First-principles data

[DFT-LDA] FeInLi₂O₄ (space group I-4m2), applied [100]–[001] shear of +3.6%: average nearest-neighbour interatomic distance = 1.995 Å, shortest Li nearest-neighbour distance = 2.038 Å, longest Li bond length in the first coordination shell = 2.249 Å
[GGA-PBE] NiPdP (space group P-62m): V/N = 12.8 Å³/atom
[rev-vdW-DF2] zinc-blende BN: formation energy = -1.37 eV atom⁻¹; vs measured: formation enthalpy = -266.8 kJ/mol (cubic (c-BN), 298 K, fluorine combustion calorimetry)
[GGA-PBE] Ni₆FePt (space group Cmmm) (remark: doubtful: it includes the strain energy of another functional's geometry): formation energy = -0.06 eV atom⁻¹
[DFT-LDA] Os₂B₃C (space group Pmn2₁), under 12 GPa: computed energy band gap = 0.00 eV
[rSCAN] Cd5SSe4 (space group R3m), +3% biaxial strain in the (001) plane: effective mass of electrons = 0.10 m_0
[rev-vdW-DF2] NiPdIr₂Si₄ (space group Pm), applied [100]–[010] shear of +1.5%: density of electronic states g(E) within roughly 0.2 eV on either side of the Fermi level = 0.268 states/eV per atom
[GGA-PBE] SnSi₃C₂Ge₂ (space group P3m1): density of electronic states g(E) within roughly 0.2 eV on either side of the Fermi level = 0.108 states/eV per atom